Simulation summary

At the PBE level, ZnSiN2 in P3m1 (+0.75% biaxial strain in the (0001) plane) (remark: without LO-TO splitting) shows a top optical phonon of 977 cm-1.